Q: What does r2SCAN give for the (3 1 0) facet of Y<sub>8</sub>C<sub>3</sub>O<sub>2</sub> in C2/m?
A: The surface formation energy is 1.17 J m⁻².

Task: estimate the r2SCAN result for Cu<sub>8</sub>CoGa<sub>7</sub>O<sub>16</sub> in P1.
Answer: ΔH<sub>f</sub> -1.29 eV per atom

Task: estimate the r²SCAN+rVV10 result for CaAlBi in I4/mmm.
Answer: ΔH<sub>f</sub> -0.42 eV per atom

Task: estimate the r2SCAN result for Fe<sub>3</sub>HfO<sub>8</sub> in Immm.
Answer: crystallographic density D<sub>x</sub> 6.19 g/cc, E<sub>hull</sub> (compound itself excluded from the hull) 92 meV/atom and energy of cohesion 5.52 eV per atom

Task: estimate the r2SCAN result for Cu2BeGeS4 in I-4.
Answer: ΔH<sub>f</sub> -0.62 eV per atom

Task: estimate the r2SCAN result for NdBi<sub>2</sub>O<sub>4</sub>Cl in P4/mmm (remark: 4f moments left out).
Answer: total magnetic moment per atom 0.00 μB/atom

Q: What does r2SCAN give for ZrNb3C4 in R-3m?
A: The total magnetic moment per atom is 0.00 μB/atom.

Q: What does G0W0@r²SCAN give for Cd<sub>2</sub>OS in I-42d?
A: The calculated E<sub>g</sub> (G0W0) is 1.40 eV.

Task: estimate the r²SCAN+rVV10 result for the (0 0 1) facet of ScTi<sub>2</sub>N<sub>2</sub> in Immm.
Answer: vacuum work function 2.62 eV

Task: estimate the r2SCAN result for L21 Ru<sub>2</sub>TiSn.
Answer: crystallographic density D<sub>x</sub> 10.02 g/cc, E<sub>hull</sub> (compound itself excluded from the hull) -137 meV/atom and energy of cohesion 5.78 eV per atom

Q: What does r2SCAN give for TiTa3C4 in Pm-3m?
A: The equilibrium crystal shape (ECS) elongation is 1, the equilibrium crystal shape (ECS) flatness is 1, the area-averaged γ of the equilibrium crystal shape (ECS) is 1.691 J m⁻² and the energy of formation of a 5 nm nanocrystal is -0.640 eV per atom.

Task: estimate the r2SCAN result for YScSe<sub>3</sub> in Pnma.
Answer: bulk modulus B 67 GPa

Q: What does r2SCAN give for the (1 0 2) facet of Ag<sub>2</sub>GaAlTe<sub>4</sub> in I-4?
A: The surface formation energy is 0.34 J m⁻².

Q: What does r2SCAN give for Ti<sub>5</sub>WRe<sub>6</sub> in Immm?
A: The G is 111 GPa and the E-modulus is 292 GPa.

Q: What does r2SCAN give for the (1-14) surface of PbMg8Hg3Se12 in P1?
A: The surface formation energy is 0.38 J m⁻².

Q: What does HSE06 give for β-Cd<sub>3</sub>TeO<sub>6</sub>?
A: The cell volume per atom is 13.6 Å³/atom.

Q: What does r²SCAN+rVV10 give for cubic perovskite KZnF<sub>3</sub>?
A: The crystallographic density D<sub>x</sub> is 4.10 g/cc, the E<sub>hull</sub> (compound itself excluded from the hull) is -25 meV/atom and the energy of cohesion is 3.93 eV per atom.
Experiment gives it a density of 4.02 g/cm³ (perovskite).

Q: What does r²SCAN+D4 give for Bi<sub>8</sub>Se<sub>3</sub> in R-3m?
A: The bulk modulus B is 34 GPa.

Q: What does r2SCAN give for AlGeTe in R-3m?
A: The formation energy of the most stable exchange antisite pair is 1.14 eV.

Q: What does r²SCAN+rVV10 give for the (001) surface of Rb2Mo(O2)4 in P21/c (remark: about 0.6 eV more on a face of like energy)?
A: The semi-local DFT electron affinity (EA) is 2.94 eV and the semilocal ionisation potential IP = E<sub>vac</sub> − E<sub>V</sub> is 4.87 eV.

Task: estimate the r2SCAN result for Ag<sub>16</sub>Be<sub>7</sub>NiGe<sub>8</sub>S<sub>32</sub> in C2 (remark: the magnetic order is undecided).
Answer: largest atom-resolved magnetic moment 1.34 μB, J<sub>s</sub> 0.02 T and FM stabilisation energy against the most favourable competing order -1 meV per magnetic atom

Q: What does r2SCAN give for Y<sub>3</sub>Pd<sub>2</sub>In<sub>3</sub> in Cmcm?
A: The bulk modulus B is 82 GPa.

Task: estimate the r2SCAN result for AgCuCdSnSe<sub>4</sub> in I-4.
Answer: cell volume per atom 26.2 Å³/atom

Q: What does r2SCAN give for the (1 0 -1) facet of FeRh<sub>6</sub>In<sub>3</sub> in P2<sub>1</sub>/m?
A: The vacuum work function is 4.48 eV.